Simulation summary

[PET-OMAD-S (machine-learned potential)] HfTi2Al4(101) slab (I4/mmm), film thickness 4.1 Å: surface energy = 1.8 J/m2
[LDA] YFe2GeP(100) slab (I4mm), film thickness 7.7 Å (remark: doubtful): surface energy = 2.5 J/m2
[HSE06] ordered In0.6Ga0.4Te(100) slab (I4/mmm), film thickness 8.6 Å (remark: doubtful: it includes the strain energy of another functional's geometry): surface energy = 0.2 J/m2
[r2SCAN+SOC] PtAg3(11-20) slab (R-3m), film thickness 4.2 Å (remark: doubtful: it includes the strain energy of another functional's geometry): surface energy = 1.4 J/m2
[TM] Au6Cu3Ga2(100) slab (P-1), film thickness 13.7 Å (remark: doubtful: it includes the strain energy of another functional's geometry): surface energy = 1.4 J/m2
[r²SCAN] CeScSb(001) slab (I4/mmm), film thickness 8.1 Å (remark: doubtful: it includes the strain energy of another functional's geometry): surface energy = 0.6 J/m2
[LDA] Pd8Sn(110) slab (I4/mmm), film thickness 5.9 Å (remark: doubtful: it includes the strain energy of another functional's geometry): surface energy = 2.1 J/m2
[vdW-DF3-opt2] Ca5ZnO6(010) slab (C2/m), film thickness 14.9 Å (remark: doubtful: it includes the strain energy of another functional's geometry): surface energy = 1.6 J/m2
[r²SCAN] TiIrO4(110) slab (I4_1md), film thickness 4.6 Å: surface energy = 1.6 J/m2
[GGA-PBEsol] TlCrVI6 (P312), (11-20) surface, 10.6 Å film: surface energy = 0.2 J/m2
[HSE06] GdCuGa3(100) slab (I4mm), film thickness 8.2 Å (remark: doubtful: it includes the strain energy of another functional's geometry): surface energy = 1.2 J/m2
[MACE-MPA-0 (machine-learned potential)] Ru2PtCuAl2(100) slab (Cmmm), film thickness 8.3 Å: surface energy = 2.1 J/m2
[HISS] Ga2AlN2P (Imm2), (100) surface, 10.2 Å film (remark: doubtful: it includes the strain energy of another functional's geometry): surface energy = 1.0 J/m2
[r2SCAN+SOC] ordered Mg0.5Zn0.5Ag(110) slab (Fm-3m), film thickness 6.8 Å (remark: doubtful: it includes the strain energy of another functional's geometry): surface energy = 0.9 J/m2
[r²SCAN] Ti3SiC(001) slab (Pnma), film thickness 17.6 Å: surface energy = 2.5 J/m2
[HSEsol] Zr2TiAl(110) slab (Fm-3m), film thickness 7.2 Å (remark: doubtful: it includes the strain energy of another functional's geometry): surface energy = 1.9 J/m2
[LDA] CaZnPH(11-20) slab (R-3m), film thickness 8.0 Å (remark: doubtful: it includes the strain energy of another functional's geometry): surface energy = 1.0 J/m2
[HSE06] Co4PdNi (P-6m2), (11-20) surface, 6.3 Å film (remark: doubtful: it includes the strain energy of another functional's geometry): surface energy = 1.6 J/m2
[r²SCAN] ScHf3Pt2(110) slab (Pmc2_1), film thickness 7.9 Å: surface energy = 2.1 J/m2
[BEEF-vdW] Au4In3Sb3(11-20) slab (P3m1), film thickness 4.6 Å (remark: doubtful: it includes the strain energy of another functional's geometry): surface energy = 0.4 J/m2
[r²SCAN] La2AgSi3 (P-6m2), (11-20) surface, 6.3 Å film: surface energy = 1.1 J/m2
[r2SCAN+D3(BJ)] ordered Cd0.25Zn0.75Se0.5Te0.5(010) slab (Cm), film thickness 8.4 Å: surface energy = 0.4 J/m2
[optB88-vdW] Rb2MoO2S2(001) slab (C2/c), film thickness 8.4 Å (remark: doubtful: it includes the strain energy of another functional's geometry): surface energy = 0.3 J/m2
[optB88-vdW] Al2AsSb (R-3m), (010) surface, 3.8 Å film (remark: doubtful: it includes the strain energy of another functional's geometry): surface energy = 0.4 J/m2